Computed values

- interstitial O in amorphous InGaZnO4 (cooled at 3 K/ps), at a site where it rests at charge 0 as a peroxide ion, with O bonded to Ga at 2.02 Å, In at 2.22 Å, and O bonded to In at 2.16 Å, In at 2.24 Å: HSE06 (relaxed in HSE06) (remark: a learned potential made the glass; not checked against measurements, and a related check on crystals missed; the RPA puts such levels lower in energy; one site in one model) charge-state transition level (0/−2) under the CBM 1.05 eV